DFT results

Q: What does DFT-PBEsol give for Pb2Sn2MgTe5 in #160 (remark: doubtful: the gap is so narrow that the bands may be inverted)?
A: The reciprocal of the direction-averaged inverse hole effective mass is 0.090 m0.

Task: estimate the AM05 result for ordered K0.2Na0.8Br in #71.
Answer: reciprocal of the direction-averaged inverse hole effective mass 1.401 m0

Q: What does PBEsol+D3 give for ordered MgSn0.5Si0.5N2 in #121 (at 1.5 GPa)?
A: The reciprocal of the direction-averaged inverse hole effective mass is 1.324 m0.

Task: estimate the DFT-PBEsol result for Sb3Cl14Br in #87 (at the lattice parameters of P3Cl14Br) (remark: doubtful).
Answer: reciprocal of the direction-averaged inverse hole effective mass 4.288 m0

Q: What does HLE17 give for InAl4PAs4 in R3m?
A: The reciprocal of the direction-averaged inverse hole effective mass is 0.312 m0.

Task: estimate the GLLB-SC result for Cu3AgTiTe4 in I222 (-0.8% biaxial strain in the (001) plane).
Answer: reciprocal of the direction-averaged inverse hole effective mass 0.912 m0

Task: estimate the TASK result for C8H32B6CrO2 in P21/c (at 6 GPa) (remark: not the ground state; doubtful: the run may have ended in a false, metastable or unconverged electronic or spin state).
Answer: reciprocal of the direction-averaged inverse hole effective mass 8.148 m0 and maximum local spin moment 2.106 μ_B

Q: What does DFT-PBEsol give for Li2CuCl3 in I4/mmm?
A: The reciprocal of the direction-averaged inverse hole effective mass is 0.843 m0, the Hill shear modulus is 19.52 GPa, the VRH Young's modulus is 51.28 GPa, the C11 is 71.65 GPa and the C12 is 29.91 GPa.

Task: estimate the rVV10 result for C6H14N2Te10 in #2 (-2.4% [100] uniaxial strain).
Answer: reciprocal of the direction-averaged inverse hole effective mass 1.088 m0, E(ε) − E(0) 0.093 meV atom⁻¹ and axial stress under uniaxial loading (tensile positive) 0.036 GPa

Task: estimate the OFR2 result for C8H10 in #14 (at 1 GPa) (remark: doubtful).
Answer: reciprocal of the direction-averaged inverse hole effective mass 5.190 m0

Q: What does DFT (r2SCAN) give for HgB2GeO6 in #148 ((11-20) in-plane biaxial strain of -0.75%) (remark: doubtful)?
A: The reciprocal of the direction-averaged inverse hole effective mass is 1.709 m0.

Q: What does DFT-PBEsol give for LiInGeS4 in I-4 (remark: doubtful)?
A: The reciprocal of the direction-averaged inverse hole effective mass is 1.001 m0 and the C44 is 21.36 GPa.